formula & space group & case & functional & lowest optical phonon frequency at Γ (imaginary shown as negative) [cm^-1] \\
\hline
magnesium silicon nitride & R3m, rhombohedral & - & PET-OMat-S (machine-learned potential) & 203.7 \\
strontium hydride fluoride & F-43m, cubic & on the lattice of BaHF & PET-OMat-S (machine-learned potential) & 98.36 \\
ScSbSe2Te & R3m, rhombohedral & - & PET-OMAD-S+D3(BJ) (machine-learned potential) & 64.81 \\
SnGeHfSiO8 & Imm2, orthorhombic & - & GGA-PBEsol & 50.61 \\